First-principles data

formula; symmetry; method; remark; volume per atom [Å3/atom]
SrCaTi2O6; Cmcm; DFT (PBEsol); -; 11.4
sodium osmium bromide Na2OsBr6; Fm-3m, #225; DFT-LDA; doubtful; 26.1
magnesium manganese oxide MgMnO3; I4/mcm, #140; DFT (PBE); -; 9.7
zinc cadmium tin oxide Zn3CdSn2O8; Pm, #6; PET-OMAD-S+D3(BJ) (machine-learned potential); -; 11.8